## WMoTe4 (P-6m2)
GW (G₀W₀@PBE) results
theoretical minimum vertical band gap: 1.239 eV

## Ge3 N8 Si3 (P-6, #174), under 5 GPa pressure
HSE06@PBE results
theoretical electronic band gap: 4.77 eV